Computed values

a-TiO<sub>2</sub> (4.1 OH/nm²), reaction [C6H6N]* + Ti(NMe2)4 → NMe2* + [C6H6N]Ti(NMe2)3 (Ti(NMe2)4 = tetrakis(dimethylamido)titanium) at a full inhibitor layer of aniline (bound by aniline + OH* → C6H6N* + H2O; 2.7 per nm²), less one molecule per cell,, 1.46 nm² cell
functional: HSE06-D3(BJ)//r2SCAN+rVV10
remark: not checked against measurements; one patch of a glass that a learned potential made
reaction energy (from the separated reactants to the adsorbed products): -1.17 eV
reaction energy (from the separated reactants to the separated products): 0.11 eV

elementary step CCC* → C2* + C* on NiSi(111) with mixed Ni/Si termination
functional: rev-vdW-DF2
remark: not checked against measurements; the surface itself rearranges
reaction energy (each species adsorbed separately): 0.24 eV

methylated amorphous SiO2 (a model of SiOCH), with 2.8 Si-CH3 and 1.4 OH per nm², reaction O-H* + PH2(tBu) → O-PH2* + isobutane (PH2(tBu) = (tert-butyl)phosphine), 1.45 nm² cell
functional: r2SCAN+rVV10
remark: not checked against measurements; one patch of a glass that a learned potential made; the slab may have a lower form
reaction energy (from the separated reactants to the separated products): -0.32 eV

splitting of chemisorbed SiBr<sub>2</sub>I<sub>2</sub> into adsorbed SiBrI<sub>2</sub> and a bromine adatom on Si-terminated MoSi<sub>2</sub>(112) with the tetragonal structure
functional: rev-vdW-DF2
remark: not checked against measurements; an adsorbate has partly split
reaction energy (each species adsorbed separately): -0.48 eV

bare ruthenium(0001), reaction Si(nPr)(OMe)3 → Si(nPr)(OMe)2* + OMe* (Si(nPr)(OMe)3 = trimethoxy(propyl)silane), 1.01 nm² cell
functional: optB88-vdW//r2SCAN+rVV10
remark: not checked against measurements
reaction energy (from the separated reactants to the adsorbed products, with the surface annealed): -1.95 eV

bond scission of adsorbed CCHCHCHCHCC that gives CCCHCHCHCC* and H* on molybdenum (110)
functional: RPBE//rev-vdW-DF2
remark: not checked against measurements
reaction energy (each species adsorbed separately): -0.16 eV

AlH<sub>3</sub>F* + TiF<sub>3</sub>* -> TiHF<sub>3</sub>* + AlH<sub>2</sub>F* on γ-TiAl(110) with Al termination
functional: rev-vdW-DF2
remark: this method puts whole depositions too far uphill; a bond is so stretched that an adsorbate may be little more than its pieces
reaction energy (each species adsorbed separately): -0.26 eV

otherwise hydrogen-terminated Ge(001) 2x1 surface, reaction H* + Cl* → HCl(g) (recombinative desorption) at the two atoms of one dimer (Ge-H and Sn-Cl), 2.56 nm² cell
functional: r2SCAN+rVV10
remark: not checked against measurements
reaction energy (to the separated products): 1.96 eV
reaction energy (to the adsorbed products, before desorption): 1.68 eV
desorption energy of the gaseous product: 0.28 eV